Calculated properties

We ran r2SCAN-L on Pb5SnSe5S in #6 (remark: doubtful: it includes the strain energy of another functional's geometry) and found that its E_mix (ref. Pb5SnS6 and Pb5SnSe6, both P2/m) is 3.586 meV per atom.